DFT results

Sc2InAlN4 (space group C2/m), (010) surface, 6.4 Å film
functional: LDA
remark: doubtful: it includes the strain energy of another functional's geometry
E_surf: 2.48 J/m²

NaBaP (space group P-62m)
functional: SevenNet-l3i5 (machine-learned potential)
heat of formation: -0.80 eV/atom

Pb2SnS2Se (space group Cm), (010) face, t_film = 6.4 Å
functional: PBE
calculated band gap E_g: 0.64 eV

CdSiN2 (space group R3m)
functional: PBE
a-axis lattice constant: 3.169 angstrom
c lattice constant: 17.32 angstrom

In2GaSe4 (space group P3m1), two-dimensional (2D) nanosheet, number of layers: 1
functional: optB88-vdW
remark: doubtful
E_vac − E_F: 4.52 eV

Ga3P2Sb (space group P3m1), (11-20) surface, 6.0 Å film
functional: PBEsol
ionisation energy: 5.11 eV

NiCu (space group P-6m2), (11-20) face, t_film = 6.2 Å
functional: PBEsol
E_vac − E_F: 4.65 eV

hcp Pd (space group P63/mmc), (10-10) surface, 7.1 Å film
functional: PBE
remark: doubtful: it includes the strain energy of another functional's geometry
E_surf: 1.35 J/m²
measured: Pd (fcc, Fm-3m): mean surface energy 2.1 J/m²

Cu, substitutional Nb dopant (Nb_Cu), 1-in-27 replacement
functional: SevenNet-l3i5 (machine-learned potential)
energy of substitution: 0.57 eV

Sb2SeTe2 (space group R3m), sheet, 1 layer
functional: PBE+D3(BJ)
remark: doubtful
ionisation energy: 5.41 eV

CoNiSi2 (space group P21), (100) face, t_film = 8.8 Å
functional: PBE
average DOS within approximately ±0.2 eV of the Fermi level: 0.603 states/eV per atom

ordered Cd0.5Hg0.5S0.5Te0.5 (space group P3m1), (11-20) face, t_film = 6.6 Å
functional: PBEsol
average nearest-neighbor distance: 2.552 angstrom
vertical distance between the film's topmost and bottommost nuclei: 4.992 angstrom
minimum interatomic distance: 2.456 angstrom